Compound  Symmetry  System  Functional  Remark  Result
CrC2 (chromium carbide)  P6422  -  GGA-PBEsol  -  lowest optical phonon frequency at Γ (imaginary shown as negative) -474.5 cm⁻¹
NaTl2AlF6 (sodium thallium aluminum fluoride)  Fm-3m  -  HSE06 hybrid DFT  without LO-TO splitting  highest phonon wavenumber at q = 0 (without LO–TO splitting) 540 cm⁻¹
Ba2Nb2O7 (barium niobium oxide)  C2/m  ε = +3% along [010], all other strain components zero  GW (G0W0 from PBEsol)  -  calculated Eg 5.72 eV
Ag2 Al2 S1 Se1 Te2  C2  -  HSE06 hybrid DFT  -  highest Γ-point phonon frequency of the simulation cell 404.4 cm⁻¹; energy of mixing ΔE_mix (reference states: Ag2Al2STe3 and Ag2Al2SSe3, both in space group C2) 9.958 meV per atom
intermetallic Ti6AgAl  P-6m2  -  LDA+SOC  doubtful: the average over energy may be far from the value at the Fermi level itself, and can even change the other way  electronic DOS in a window of about ±0.2 eV centered on the Fermi energy 1.487 states/eV per atom
Sc2HfTe4 (scandium hafnium telluride)  Cmmm  -  HSE06 hybrid DFT  -  formation enthalpy -1.21 eV atom⁻¹
Hf1 Se2 Sn1 Te2  C2/m  -  rVV10  -  mean atomic volume 30.0 Å^3/atom
Ga2 Mg1 N4 Si1  I-42m  at 6 gigapascals  r2SCAN meta-GGA  without LO-TO splitting  highest phonon wavenumber at q = 0 (without LO–TO splitting) 835 cm⁻¹
Ga3AlSb4 (gallium aluminum antimonide)  Amm2  -  HSEsol  -  calculated minimum direct band gap 1.010 eV
intermetallic CrMn2Ni  P4/mmm  +1.5% uniaxial deformation along [100]  MEAM (force field)  without LO-TO splitting  highest phonon wavenumber at q = 0 (without LO–TO splitting) 293 cm⁻¹
intermetallic LaCu2Ga3  P6/mmm  -  OFR2  -  electronic DOS in a window of about ±0.2 eV centered on the Fermi energy 0.291 states/eV per atom
intermetallic Ba2SrNa  Pmmm  -  r2SCAN meta-GGA  -  formation enthalpy 0.05 eV atom⁻¹
intermetallic MgPd2Ga  Fm-3m  -  r2SCAN meta-GGA  -  bulk modulus B0 137 GPa
As1 Ga1 In2 P2  I-4m2  -  GGA-PBEsol  -  mean atomic volume 24.4 Å^3/atom
MgLu2HfO6 (magnesium lutetium hafnium oxide)  R-3  -  GGA-PBEsol  -  elastic modulus C44 44.98 GPa; Poisson's ratio (Voigt–Reuss–Hill average) 0.245; longitudinal wave velocity of the polycrystalline aggregate 4.901 km/s; transverse sound velocity vt of the polycrystalline aggregate 2.848 km/s; Debye temperature ΘD from the average sound velocity 405.7 K
FeF4 (iron fluoride)  Cmmm  +1.5% uniaxial deformation along [100]  MS0  not the ground state  largest on-site spin moment 3.293 μB
Co4HfV3  Im-3m  -  r2SCAN meta-GGA  -  mean atomic volume 13.0 Å^3/atom
Hf2AlSi2 (hafnium aluminum silicide)  Immm  (010) biaxial strain, ε = +0.8%  HSE03  -  electronic DOS in a window of about ±0.2 eV centered on the Fermi energy 0.358 states/eV per atom; E_strain 1.822 meV per atom; direction-averaged in-plane stress σip (positive for tension) 2.138 GPa
intermetallic AgSn5  Cmmm  -  HSE06 hybrid DFT  doubtful: it relaxed to a cell whose proportions differ from the given one's by over 8%  mean atomic volume 25.6 Å^3/atom
SrCuSn  P63/mmc  -  r2SCAN meta-GGA  -  ρ × λ parallel to the c axis 68.91 10⁻¹⁶ Ω m²
SrAu2AgGe (strontium gold silver germanide)  Imm2  -  DFT-LDA  -  electronic DOS in a window of about ±0.2 eV centered on the Fermi energy 0.435 states/eV per atom
As2 Bi1 Cd2 Sb1 Sn2  C2  ε = +2.4% along [100], all other strain components zero  GGA-PBEsol  -  E_strain 3.627 meV per atom; uniaxial normal stress (compression negative) 1.520 GPa
C2 In1 K1 O6  R-3  -  HSE06 hybrid DFT  -  calculated Eg 5.41 eV
C1 Hf3 O2  Immm  -  OFR2  -  electronic DOS in a window of about ±0.2 eV centered on the Fermi energy 0.303 states/eV per atom